Calculations on Co3NiFe4 (Im-3m) (-1.5% uniaxial strain along [001]) with EAM (force field) yield an elastic strain energy of 0.470 meV atom⁻¹ and a uniaxial stress (+ tensile, − compressive) of -0.887 GPa.
With MACE-MPA-0 (machine-learned potential), we obtain for NiPd2PtSi4 (Pm, #6) ((001)-plane biaxial strain: +1.5%) an elastic strain energy of 4.171 meV atom⁻¹ and an average in-plane stress (tensile positive) of 3.064 GPa.
With MACE-MPA-0 (machine-learned potential), we obtain for ordered Sn0.1Ge0.9 (Imm2, #44) ((100) in-plane biaxial strain of -3%, no out-of-plane cell relaxation) an elastic strain energy of 24.89 meV atom⁻¹ and an average in-plane stress (tensile positive) of -5.869 GPa.
Calculations on GeSi2O6 (C2, #5) ((001) in-plane biaxial strain of +2.4%, no out-of-plane cell relaxation) with SevenNet-l3i5 (machine-learned potential) yield an elastic strain energy of 3.802 meV atom⁻¹ and an average in-plane stress (tensile positive) of 1.786 GPa.
With PBEsol, we obtain for ordered W0.75Mo0.25O3 (Pmm2, #25) (uniaxial [010] strain of +3%, laterally clamped) (remark: doubtful) an elastic strain energy of 12.68 meV atom⁻¹.
Calculations on Hf3S4Se2 (P-3m1, #164) ((0001)-plane biaxial strain: +2%) with PBE+D3(BJ) yield an elastic strain energy of 8.375 meV atom⁻¹ and an average in-plane stress (tensile positive) of 2.981 GPa.
With MACE-MPA-0 (machine-learned potential), we obtain for AlGaO3 (R32, #155) ((11-20)-plane biaxial strain: -2.4%) an elastic strain energy of 14.39 meV atom⁻¹ and an average in-plane stress (tensile positive) of -10.66 GPa.
With GFN1-xTB (tight binding), we obtain for VTiC2 (R-3m, #166) (shear strain of +2.25% between the [1-100] and [0001] directions) an elastic strain energy of 1.812 meV atom⁻¹ and a shear stress of 2.891 GPa.
With PBEsol, we obtain for LaSO (Cmce, #64) (uniaxial strain ∥ [100]: +1.5%) an elastic strain energy of 1.490 meV atom⁻¹ and a uniaxial stress (+ tensile, − compressive) of 1.694 GPa.
With PET-MAD-S 1.6 (machine-learned potential), we obtain for TlCr2 (I4/mmm, #139) ((001)-plane biaxial strain: -1.5%) an elastic strain energy of 3.986 meV atom⁻¹ and an average in-plane stress (tensile positive) of -2.462 GPa.
With PBE, we obtain for Ta2NbN3 (P-6) (+2% biaxial strain in the (10-10) plane) an elastic strain energy of 16.70 meV atom⁻¹ and an average in-plane stress (tensile positive) of 11.25 GPa.
With PET-OMat-S (machine-learned potential), we obtain for Ge3C (P-4m2, #115) (shear strain of +2.4% between the [100] and [001] directions) an elastic strain energy of 2.164 meV atom⁻¹ and a shear stress of 1.687 GPa.
With PBEsol, we obtain for Mg2SiO4 (Fd-3m) (-0.8% uniaxial strain along [110]) an elastic strain energy of 0.635 meV atom⁻¹ and a uniaxial stress (+ tensile, − compressive) of -2.462 GPa.
Calculations on alpha-Si3N4 (P31c) (-2.4% uniaxial strain along [0001]) with PET-OMat-S+D3(BJ) (machine-learned potential) yield an elastic strain energy of 7.516 meV atom⁻¹ and a uniaxial stress (+ tensile, − compressive) of -9.581 GPa.
With PBE+D3(BJ), we obtain for BiSb5Te6 (P3m1, #156) ((0001)-plane biaxial strain: +1.6%) an elastic strain energy of 3.640 meV atom⁻¹ and an average in-plane stress (tensile positive) of 1.124 GPa.
Calculations on SiGe3 (P-6m2) (-1% uniaxial strain along [1-100]) with AM05 yield an elastic strain energy of 0.968 meV atom⁻¹ and a uniaxial stress (+ tensile, − compressive) of -1.371 GPa.
Calculations on Sr2TiSnO6 (Fm-3m) (+2% biaxial strain in the (001) plane, other dimensions held) with PBEsol yield an elastic strain energy of 11.67 meV atom⁻¹ and an average in-plane stress (tensile positive) of 7.408 GPa.
Calculations on a freestanding sheet of Sb2SeTe2 (-3% equibiaxial in-plane strain) with PET-OMat-S (machine-learned potential) yield an elastic strain energy of 11.97 meV atom⁻¹ and an average in-plane stress (tensile positive) of -2.029 N/m.
Calculations on NbHf3N4 (C2/m, #12) ((010)-plane biaxial strain: -1.2%) with PET-OMat-S (machine-learned potential) yield an elastic strain energy of 4.973 meV atom⁻¹ and an average in-plane stress (tensile positive) of -5.870 GPa.
Calculations on cinnabar-type CdTe (P3121) (-3% biaxial strain in the (10-10) plane) with bond-order (force field) yield an elastic strain energy of 12.06 meV atom⁻¹ and an average in-plane stress (tensile positive) of -2.185 GPa.
With PET-OMat-S (machine-learned potential), we obtain for Cu4CoIrMoW (Amm2, #38) ((001)-plane biaxial strain: -0.5%) an elastic strain energy of 0.517 meV atom⁻¹ and an average in-plane stress (tensile positive) of -1.303 GPa.
Calculations on VFeN2 (P-4m2) (-3% uniaxial strain along [100]) with MACE-MPA-0 (machine-learned potential) yield an elastic strain energy of 3.904 meV atom⁻¹ and a uniaxial stress (+ tensile, − compressive) of -4.255 GPa.
Calculations on In7GaTe4Se4 (Pm) (-2% uniaxial strain along [100]) with r2SCAN+D3(BJ) yield an elastic strain energy of 2.272 meV atom⁻¹ and a uniaxial stress (+ tensile, − compressive) of -1.102 GPa.
With PBEsol, we obtain for ordered Hf0.25Zr0.75O2 (Pmm2, #25) (uniaxial strain ∥ [010]: -1%) an elastic strain energy of 0.919 meV atom⁻¹ and a uniaxial stress (+ tensile, − compressive) of -2.480 GPa.